Simulation summary

a missing As atom with added F near the Al2O3-on-As-terminated-In0.5Ga0.5As(001) interface (1.1 Å deep in In0.5Ga0.5As, interface 1, top As-terminated In0.5Ga0.5As(001)/Al2O3 interface) was studied in hybrid DFT (HSE06) (remark: one site in one model; shallow levels aren't counted), where its stable charge with the Fermi level at the VBM of In0.5Ga0.5As equals 2 e and its stable charge with the Fermi level at the CBM of In0.5Ga0.5As equals 0.00 e.